tetragonal Rb2CdF4 (I4/mmm), +0.8% biaxial strain in the (001) plane / DFT-LDA / calculated band-gap energy: 3.83 eV
LaRu2SiAs (I4mm), at 6 GPa / DFT (PBEsol) (remark: without LO-TO splitting) / ω_max(Γ): 395 1/cm
tetragonal Mg2PtAg (P4/mmm) / r2SCAN meta-GGA / compression modulus: 91 GPa
trigonal Hg8Se3Te5 (P3m1) / PET-OMAD-S (machine-learned potential) / elastic modulus C44: 10.24 GPa / polycrystalline Poisson's ratio ν (Hill average): 0.375 / polycrystalline longitudinal elastic wave velocity vl: 2.720 km s⁻¹ / polycrystalline transverse sound velocity: 1.215 km s⁻¹ / elastic Debye temperature θD: 128.0 K
InAlPAs (Pmm2), +2% biaxial strain in the (001) plane / rSCAN / E_strained − E_unstrained: 6.077 meV per atom / average in-plane normal stress (+ tensile, − compressive): 2.008 GPa
rhombohedral Cs2H6GeO6 (R-3) / r2SCAN meta-GGA / volume per atom: 12.7 Å³/atom
Ta3AlC2 (P63/mmc), +1.5% uniaxial strain along [1-100] / DFT (PBEsol) (remark: without LO-TO splitting) / ω_max(Γ): 700 1/cm
TiV4W (F-43m), +2% biaxial strain in the (001) plane, other dimensions held / SevenNet-l3i5 (machine-learned potential) / lowest optical-branch frequency at the BZ center (negative for an imaginary mode): 84.83 1/cm
cubic RuPdGa2 (Fm-3m) / SCAN / density of states N(E) averaged over approximately EF ± 0.2 eV: 0.408 states/eV per atom / Fermi-surface average of vF: 4.815 10⁵ m/s
tetragonal Na2Cd2F4BrCl (I4mm) / DFT (PBEsol) / electron effective mass m*: 0.39 m_0
AuCuGa (P3m1) / DFT (PBEsol) / heat of formation: -0.08 eV atom⁻¹
trigonal Zr4CSb2P (P-3m1) / OFR2 / calculated band-gap energy: 0.00 eV